Mo₃CrN₄ (space group #187)
functional: DFT-PBEsol
remark: doubtful
computed E_g: 0.00 eV

Sb₄SeTe₅ (space group #12), 2D form, 1L
functional: PBEsol+D3
CBM depth below vacuum: 4.43 eV